Calculated properties

| Compound | Space group | System | Method | Remark | γ_usf with in-plane atomic positions held fixed and relaxation along the plane normal [mJ/m²] | γ-surface energy at the full slip vector, atoms relaxed only perpendicular to the slip plane [mJ/m²] |
|---|---|---|---|---|---|---|
| cubic InP | F-43m | 1/6[11-2](111) slip, glide set, p = 10×10²⁰ cm⁻³ | PBEsol on r2SCAN geometries | not checked against measurements | 929 | 18.2 |